{"formula": "MgLi2Br2Cl2", "sg": "Cmmm, No. 65", "xc": "BLYP", "remark": "doubtful: it includes the strain energy of another functional's geometry", "ΔH_mix relative to Li2MgBr4 (Cmmm) and Li2MgCl4 (Cmmm) [meV/atom]": 10.32}